crystal & space group & theory & remark & result \\
\hline
CsCuPaSe3 & Cmcm, orthorhombic & r2SCAN+rVV10 & - & nearest-neighbour bond length d(Cu–Se) 2.44 Å; nearest-neighbour bond length d(Pa–Se) 2.84 Å; nearest-neighbour bond length d(Cs–Se) 3.58 Å \\
Hf2Ta3Ru & P6_3/mmc, hexagonal & r2SCAN & metallic, and in good metals electrons carry most of the heat & bulk modulus divided by modulus of rigidity 2.18; longitudinal acoustic velocity 4.54 km/s; v_t 2.42 km/s; average elastic wave velocity v_m 2.70 km/s; T_Debye 302 K; minimal lattice thermal conductivity (k_min) 0.73 W/m-K \\